Task: estimate the B2GP-PLYP-D3(BJ)//ωB97X-D3(BJ) result for gaseous Ga(O2CH)3 (name: tris(formato)gallium) (remark: not checked against measurements).
Answer: VIE 11.42 eV, AIE (cation rearranges) 10.33 eV, AEA with rearrangement upon electron attachment 0.98 eV and vertical detachment energy of the rearranged anion 3.53 eV

Q: What does r²SCAN with HSE06 band edges give for interstitial Ti (Ti_{i}) in magnesia (growth conditions chosen to minimise the dopant's formation energy, Ti chemical potential -0.07 eV referenced to the element) (remark: a lower state may be missing; an unsure finite-size correction; not checked against measurements)?
A: The charge-state +3 formation energy (E_F at the VB maximum) is -2.76 eV and the formation energy (E_F = E_g/2) is 7.05 eV.

Q: What does HISS give for Na on Hf's site in monoclinic HfO2 (P21/c) (net spin 0 μB at charge -1 and 1 μB at charge -2) (remark: one charge is never the lowest (negative U); this method missed its lab check)?
A: The double acceptor level (-1/-2) above E_v is 2.16 eV and the double acceptor level (-1/-2) below E_c is 4.42 eV.

Task: estimate the r²SCAN+rVV10 result for Pca2₁ Hf0.5Zr0.5O2 with 6.25% Ho on cation sites, compensated by vacancies on 1.56% of O sites (unstressed, one Hf15Zr15Ho2O63 special quasi-random structure, single-domain, long axis labelled 1, positive 3 along the polarization relative to the fluorite parent phase) (remark: not checked against measurements).
Answer: elastic modulus C44 87 GPa, elastic modulus C55 83 GPa and elastic modulus C66 119 GPa

Q: What does rev-vdW-DF2 give for cyclic CCCCHCH(O)CH adsorbed on the Mo(110) surface (remark: some starts fell apart, so it may be short-lived)?
A: The q_ads (Bader) is -2.54 e, the change in work function due to adsorption of one adsorbate per 1.12 nm² is -0.36 eV and the highest harmonic vibrational frequency of the adsorbate is 2974 cm⁻¹.

Q: What does rev-vdW-DF2 give for SiBr3I* on the Si-terminated hexagonal MoSi2(10-11) surface?
A: The longest Br–Si bond in the adsorbed species is 2.22 angstrom and the silicon–iodine bond length in the adsorbate is 2.46 angstrom.

Task: estimate the rev-vdW-DF2 result for N absorbed interstitially just under the Si-terminated (111) surface of TiSi2 (C54) (axes a < b < c, the most weakly bound atom of an adsorbed layer of 4.4 N atoms/nm² (3 per cell), with the others left on the surface, most stable site 2.15 to 4.3 Å deep) (remark: this method missed its lab check on pure metals; the clean surface is partly reconstructed).
Answer: energy with respect to surface-adsorbed N 1.79 eV

Q: What does PBE0-D3(BJ)//ωB97X-D3(BJ) give for the gas-phase dissociation SiHI → SiI + H (remark: not checked against measurements)?
A: The 0 K bond dissociation energy is 2.89 eV.

Task: estimate the HSE06 ΔSCF on r²SCAN geometries result for a N substitutional on O paired with interstitial H (N_{O}–H_{i}) in zinc(II) oxide (charge 0, atom: O with 4 Zn at 1.97 to 1.99 Å, 2.8 Å from the defect) (remark: such values missed their lab check).
Answer: O 1s core-level binding energy shift from the defect-free crystal -0.09 eV

Q: What does PBE0-D3(BJ)//ωB97X-D3(BJ) give for the gas-phase dissociative ionization e⁻ + Se(SiMe3)F → Se(SiMe3) + F⁺ + 2 e⁻ (remark: not checked against measurements)?
A: The thermochemical threshold at 0 K is 20.67 eV.

Q: What does r²SCAN+rVV10 give for the reaction [C4H9S]* + Ru(EtCp)2 → EtCp* + [C4H9S]Ru(EtCp) (Ru(EtCp)2 = bis(ethylcyclopentadienyl)ruthenium) at a full inhibitor layer of butanethiol (bound by BuSH → C4H9S* + ½ H2; 5.7 per nm²) on bare Ru(0001) (1.57 nm² cell) (remark: not checked against measurements; from a constrained structure, not a true saddle)?
A: The E_TS relative to the separated reactants is 7.88 eV and the E_a from the adsorbed state is 8.46 eV.

Q: What does B3LYP-D4/C-PCM with 12 explicit outer waters give for aqueous [CoF3(OH)(H2O)2]²⁻ (octahedral, quartet)?
A: The Co–F bond length (avg.) is 2.086 angstrom, the d_avg(Co–OH) is 2.052 angstrom, the Co–water bond distance (avg.) is 2.229 angstrom, the H-bond count with outer waters (solute as donor) is 4 and the number of H-bonds accepted from outer-shell waters is 9.

Task: estimate the rev-vdW-DF2 on r²SCAN+rVV10 geometries result for one Mo atom on free-standing pristine monolayer 1H-MoTe2 (remark: not checked against measurements; a trap on the path costs more to leave; assumes that the spin changes freely).
Answer: energy barrier for passing through the monolayer from the landing site 0.71 eV

Q: What does binary-encounter-Bethe (BEB) theory on Hartree-Fock orbitals with an ωB97M-V threshold give for gaseous Co(CO)3 (name: tricarbonylcobalt) (remark: not checked against measurements; Hartree-Fock's electronic state may differ from DFT's)?
A: The total EI cross section (50 eV) is 8.62 Å², the total EI cross section (70 eV) is 9.86 Å², the total EI cross section (100 eV) is 10.3 Å², the total EI cross section (200 eV) is 9.26 Å², the total EI cross section (500 eV) is 6.08 Å² and the total EI cross section (1000 eV) is 3.87 Å².

Task: estimate the ωB97M-V//ωB97X-D3(BJ) result for the reactant complex of the gas-phase protolysis Co(acac)2 + N2H4 → Co(NH2NH)(acac) + Hacac (quartet; Hacac: acetylacetone (enol), acac: acetylacetonate) (remark: not checked against measurements).
Answer: enthalpy minus the summed enthalpies of the isolated reactants, all at 298 K -48.4 kJ mol⁻¹

Task: estimate the r²SCAN result for hexagonal BaPd5 (P6/mmm, hexagonal) (r2SCAN-relaxed structure).
Answer: G/A (ballistic) across (0001) 0.765 ×10¹⁵ S/m², G/A (ballistic) across (10-10) 0.533 ×10¹⁵ S/m², G/A (ballistic) across (11-20) 0.536 ×10¹⁵ S/m² and G/A (ballistic) across (10-11) 0.736 ×10¹⁵ S/m²